Simulation summary

| compound | system | lab value | functional | remark | net magnetic moment μ [μ_B/atom] |
|---|---|---|---|---|---|
| L12 FePt₃ | at a pressure of 10 GPa | FePt3 (disordered fcc, Fm-3m) at ambient pressure: saturation moment per atom = 1 μB (disordered by cold working, low temperature) | r²SCAN | not the ground state | 1.2 |